DFT results

ScAl [Pm-3m], off-center Cl on Al's site | r2SCAN meta-GGA (remark: not checked against measurements) | formation energy relative to the most stable Cl site in the extreme Sc-rich limit, where a native defect has zero formation energy 0.00 eV | formation energy relative to the most stable Cl site in the extreme Al-rich limit, where a native defect has zero formation energy 0.03 eV | E_f − E_f,min for Cl sites at mid-range chemical potentials 0.00 eV
Cu3Al [Pmmn], Cl on Cu's site, the 2b Cu site, with the a axis shorter than b | r2SCAN meta-GGA (remark: not checked against measurements) | formation energy relative to the most stable Cl site in the extreme Cu-rich limit, where a native defect has zero formation energy 0.57 eV | formation energy relative to the most stable Cl site in the extreme Al-rich limit, where a native defect has zero formation energy 0.00 eV | E_f − E_f,min for Cl sites at mid-range chemical potentials 0.20 eV